Ga2SeS4 [C2/m]
functional: r2SCAN+D3(BJ)
average nearest-neighbor distance for selenium atoms: 2.540 Å
average nearest-neighbor distance for sulfur atoms: 2.263 Å

Mg2SeS3 [Pm]
functional: r2SCAN meta-GGA
average nearest-neighbor distance for selenium atoms: 2.224 Å
average nearest-neighbor distance for sulfur atoms: 2.143 Å

SbSe2 [C2/m]
functional: r2SCAN+D3(BJ)
average nearest-neighbor distance for selenium atoms: 2.478 Å

ordered Ba2Se0.5S2.5 [Cm]
functional: r2SCAN meta-GGA
average nearest-neighbor distance for selenium atoms: 2.320 Å
average nearest-neighbor distance for sulfur atoms: 2.589 Å

GaAgP2Se5S [P1]
functional: r2SCAN+D3(BJ)
average nearest-neighbor distance for selenium atoms: 2.199 Å

Tl3VSe2S2 [Fmm2]
functional: r2SCAN meta-GGA
average nearest-neighbor distance for selenium atoms: 2.294 Å

ZrSe2Cl2 [C2/m]
functional: r2SCAN+D3(BJ)
average nearest-neighbor distance for selenium atoms: 2.325 Å

LiSe8 [C2/m]
functional: rVV10
average nearest-neighbor distance for selenium atoms: 2.235 Å

ZnPSeS2 [P-1]
functional: HSE06+D3
average nearest-neighbor distance for selenium atoms: 2.182 Å

FeC2N2Se2 [C2/m]
functional: r2SCAN+rVV10
remark: not the ground state
average nearest-neighbor distance for selenium atoms: 1.795 Å

Ag2MgSiSe2S2 [Pc]
functional: DFT (PBEsol)
average nearest-neighbor distance for selenium atoms: 2.288 Å
average nearest-neighbor distance for sulfur atoms: 2.144 Å

Na2CsSbSe3S [Cm]
functional: r2SCAN meta-GGA
average nearest-neighbor distance for selenium atoms: 2.486 Å
average nearest-neighbor distance for sulfur atoms: 2.349 Å

CaBa2B2Se6 [C2/m]
functional: HSE06 hybrid DFT
average nearest-neighbor distance for selenium atoms: 1.944 Å

ZnSn2PbSe4 [Cm]
functional: r2SCAN meta-GGA
average nearest-neighbor distance for selenium atoms: 2.534 Å

NiC2N2Se2 [C2/m]
functional: r2SCAN+rVV10
average nearest-neighbor distance for selenium atoms: 1.797 Å

PbNa2GeTe3Se [Cm]
functional: r2SCAN meta-GGA
average nearest-neighbor distance for selenium atoms: 2.363 Å
average nearest-neighbor distance for tellurium atoms: 2.605 Å

BaAuNaTeSe [P2]
functional: r2SCAN meta-GGA
average nearest-neighbor distance for selenium atoms: 2.433 Å
average nearest-neighbor distance for tellurium atoms: 2.584 Å

HfTe2Se [P2_1/m]
functional: r2SCAN+D3(BJ)
average nearest-neighbor distance for selenium atoms: 2.701 Å
average nearest-neighbor distance for tellurium atoms: 2.844 Å